{"formula": "amorphous InGaZnO4 of low density (5.53 g/cm³)", "case": "O atom (bonded to 2 In and 1 Ga; 3.83 Å from the defect) at an O vacancy (charge 0; the missing O was bonded to 4 In; nearest metals In at 2.0 Å, In at 2.1 Å, In at 2.5 Å, In at 2.5 Å and Ga at 3.5 Å)", "xc": "LAK on r2SCAN geometries", "remark": "such values missed their lab check; a learned potential made the glass", "electric quadrupole coupling constant C_Q of the O-17 nucleus [MHz]": 6.62}
{"formula": "Ge", "case": "iridium at a substitutional site", "xc": "r2SCAN with HSE06 band edges", "remark": "an unsure finite-size correction; unreliable, as a larger cell changes the relaxation energy greatly; this method missed its lab check on levels", "mean phonon energy ħω for hole capture at q = -1 [meV]": 19}
{"formula": "CH2* → CH* + H* on Ru(0001)", "xc": "rev-vdW-DF2", "remark": "not checked against measurements", "reaction energy at infinite separation of the adsorbed species [eV]": -0.59}
{"formula": "Heusler GeLiPd2", "sg": "No. 225", "case": "at the r2SCAN equilibrium geometry", "xc": "HSE06 hybrid DFT", "remark": "the lattice has imaginary phonons at 295 K in one or more functionals", "G/A (ballistic) across (001) [×10¹⁵ S/m²]": 0.961, "G/A (ballistic) across (110) [×10¹⁵ S/m²]": 0.951, "G/A (ballistic) across (111) [×10¹⁵ S/m²]": 0.965}
{"formula": "acetylacetone (enol) adsorbed on amorphous SiO2 with 4.1 OH per nm²", "case": "coverage 0.69 per nm², intact", "xc": "RPA+rSE@PBEsol//r2SCAN+rVV10", "remark": "the same calculation in CCSD(T)-corrected RPA+rSE missed its lab check; one small patch, and a learned potential made the glass; the surface is metastable, as it has a lower form", "adsorption energy E_ads (negative = exothermic) [eV]": -1.10}
{"formula": "polar o-HfO2 with 6.25% of the cations replaced by Er and 1.56% of the O sites left vacant as compensation", "case": "zero external stress, one Hf30Er2O63 SQS supercell, one domain, index 1 for the long axis and 3 for the polar axis, pointing along P relative to fluorite", "xc": "r2SCAN meta-GGA", "remark": "not checked against measurements", "piezoelectric stress constant e33 [C/m2]": -1.20, "piezoelectric stress constant e31 [C/m2]": -1.59, "piezoelectric stress constant e32 [C/m2]": -1.38, "piezoelectric stress constant e15 [C/m2]": -0.25, "piezoelectric stress constant e24 [C/m2]": 0.59}
{"formula": "non-defect O atom near the interface of a-InGa3Zn2O8 with an a-HfO2 overlayer", "case": "3.0 Å into the amorphous HfO2 from interface 2, total charge +1, reaction: O-H → H on another O, sought towards the channel's middle", "xc": "HISS + transition-state theory with a kT/h prefactor", "remark": "one path at one site in one model; not checked against measurements", "order of magnitude, log10(k/s⁻¹), of the forward rate with zero-point vibrational energy correction at 125 °C": -4.7, "order of magnitude, log10(k/s⁻¹), of the forward rate with zero-point vibrational energy correction at 400 °C": 2.7, "log10(k_rev/s⁻¹) with zero-point energy correction at 125 °C": -3.0, "log10(k_rev/s⁻¹) with zero-point energy correction at 400 °C": 3.7}
{"formula": "SiCl4 adsorbed on amorphous HfO2 with 6.7 F per nm²", "case": "coverage 0.84 per nm², intact", "xc": "HSE06-D3//r2SCAN+rVV10", "remark": "not checked against measurements; one small patch, and a learned potential made the glass; the surface is metastable, as it has a lower form; at best metastable, as a reacted form is lower in r2SCAN+rVV10", "adsorption energy E_ads (negative = exothermic) [eV]": -0.94}
{"formula": "the aqueous conversion of [BiCl2(H2O)6]⁺ (dodecahedral, singlet) to [BiCl2(H2O)3]⁺ (square pyramidal, singlet)", "case": "balanced by liquid water", "xc": "r2SCAN-D4/SMD//B3LYP-D4 with no outer waters", "remark": "not checked against measurements", "ΔG° at 25 °C [kJ/mol]": 3.9}
{"formula": "intermediate of the gas-phase ligand exchange NiCp2 + AlCl3 → NiCpCl + AlCpCl2", "case": "triplet state, old and new bonds both present", "xc": "PBE0-D3(BJ)//ωB97X-D3(BJ)", "remark": "not checked against measurements", "H_rel (298 K, separated reactants as zero) [kJ/mol]": -68.6}
{"formula": "native oxide of molybdenum, modeled as amorphous MoO3 with 4.1 OH per nm²", "case": "reaction O-H* + Hf(NMe2)4 → O-Hf(NMe2)3* + HNMe2 (Hf(NMe2)4 = tetrakis(dimethylamido)hafnium) at a full inhibitor layer of acetic acid (bound by AcOH + OH* → C2H3O2* + H2O; 4.1 per nm²), less one molecule per cell,, 1.46 nm² periodic slab, gas held at 10 Pa", "xc": "transition-state theory on rev-vdW-DF2//r2SCAN+rVV10", "remark": "not checked against measurements; a structure isn't fully relaxed; from a constrained structure, not a true saddle; its electronic state is in doubt; one patch of a glass that a learned potential made; the reference layer relaxed to a lower form; the true top may be higher; with estimated vibrations", "log10 of the site-normalized net reaction rate in s⁻¹ at 150 °C, with competing channels neglected": 4.1, "log10 of the site-normalized net reaction rate in s⁻¹ at 250 °C, with competing channels neglected": 4.1, "log10 of the site-normalized net reaction rate in s⁻¹ at 350 °C, with competing channels neglected": 4.0}
{"formula": "added Ca atom in a-AlN", "case": "charge state +2, averaged over cells", "xc": "HSE06 on r2SCAN geometries", "remark": "not checked against measurements; a learned potential made the glass; a lower path may be missing", "E_m (10 Å, from lowest-energy site) [eV]": 3.43}
{"formula": "gas-phase dissociation SiH2(NHMe2) → SiH2 + HNMe2", "xc": "CCSD(T)//ωB97X-D3(BJ)", "remark": "not checked against measurements", "bond dissociation energy D_0 [eV]": 1.42}
{"formula": "clean RuAl(110)", "case": "surface Al atom (bonded to 6 Ru and 4 Al, and to Cl of the adsorbate; level with the adsorbate-free surface's top heavy atom) beside reacted BCl3 (split into BCl2 (on Ru) and Cl (on Al and Ru)), coverage 1.00 × 10¹⁴ cm⁻²", "xc": "PBEsol ΔSCF on r2SCAN+rVV10 geometries", "remark": "its lab check passed, but had no case like this; other products may be lower", "ΔE_B(Al 2p3/2) relative to the substrate line [eV]": 0.90}
{"formula": "pair of neutral K and Fe atoms in vacuum", "case": "lowest-energy electronic state found", "xc": "scalar-relativistic r2SCAN", "ΔE from the lowest to the next-lowest electronic configuration found at R = 1.2 Å [eV]": 0.81, "ΔE from the lowest to the next-lowest electronic configuration found at R = 1.5 Å [eV]": 0.55, "ΔE from the lowest to the next-lowest electronic configuration found at R = 1.6 Å [eV]": 0.13, "ΔE from the lowest to the next-lowest electronic configuration found at R = 1.8 Å [eV]": 0.22, "ΔE from the lowest to the next-lowest electronic configuration found at R = 2 Å [eV]": 0.23, "ΔE from the lowest to the next-lowest electronic configuration found at R = 2.2 Å [eV]": 0.17}
{"formula": "an isolated pair of neutral N and Kr atoms", "case": "lowest electronic state found, head-on collision, by centre-of-mass energy", "xc": "scalar-relativistic MP2", "remark": "not checked against measurements", "r_min at 1000 eV [Å]": 0.4041, "r_min at 3000 eV [Å]": 0.2563}